Crystal & Case & Functional & Remark & Segregation energy from a substitutional site in bulk Mo (negative if bound) (most stable site) [eV] \\
\hline
Ge at the Σ17 (530)[001] symmetric tilt grain boundary in bcc Mo & one solute atom per 0.87 nm² & RPBE & the same calculation in r2SCAN missed its lab check & -0.58 \\